α-quartz SiO2, K_i defect, minimum-energy configuration at every charge state | DFT-r2SCAN (remark: a doubtful state; depends on the cell's size; not checked against measurements) | pressure derivative of the (+1/-1) level position above the valence-band maximum: 75 meV/GPa | rate of change with pressure of E_C − E_T for the (+1/-1) level: 18 meV/GPa
rhombohedral LaAlO3, (V_O–V_O) defect complex, minimum-energy configuration at every charge state | DD-r2SCAN (remark: rough, as the host's stress is far from linear; a doubtful electronic state; its two charges lie on unlike sites or axes; not checked against measurements) | pressure derivative of the (+2/+1) level position above the valence-band maximum: -6 meV/GPa | rate of change with pressure of E_C − E_T for the (+2/+1) level: -3 meV/GPa